DFT results

Formula, Space group, System, Functional, Result
OsSi, Pm-3m, (100) surface, r2SCAN, electron work function 4.63 eV
Fe5Zn3, Cmmm, -, r2SCAN, V/N 12.3 Å3/atom
LiCa3OsO6, R-3c, -, HSE06, calculated energy band gap 2.71 eV
Cr₅O₁₂(100), Pbcn, -, r²SCAN+U, H₂O adsorption energy at a metal or metalloid cation site -1.59 eV; NH₃ adsorption energy at a metal or metalloid cation site -2.06 eV; H₂O adsorption energy minus NH₃ adsorption energy on a metal/metalloid cation 0.47 eV